| crystal | symmetry | method | minimum optical phonon frequency ω_min at the Γ point (imaginary modes negative) [cm^-1] |
|---|---|---|---|
| orthorhombic InCd₃La₆ | Pmm2 | GGA-PBEsol | 13.97 |